DFT results

Y3Sc2AlN6 (Pmm2); DFT (r2SCAN); conduction-band effective mass 0.28 mₑ
ScIn3S6 (R-3); DFT (r2SCAN); conduction-band effective mass 0.19 mₑ
C4Se6 (P2_1/c); LMBJ (remark: doubtful); conduction-band effective mass 1.80 mₑ
AgSb2BiSe6, free-standing 2D crystal; DFT-PBEsol; conduction-band effective mass 0.10 mₑ
Al6Si5 (R-3c), at 20 GPa; DFT (r2SCAN); conduction-band effective mass 0.21 mₑ
Rh2BiAsS2 (P2_1); PBEsol+U; conduction-band effective mass 0.62 mₑ
Sc2SbPO6 (R3m); WC; conduction-band effective mass 0.98 mₑ
Zn4MnSe4Te (I-4); DFT (r2SCAN); conduction-band effective mass 0.12 mₑ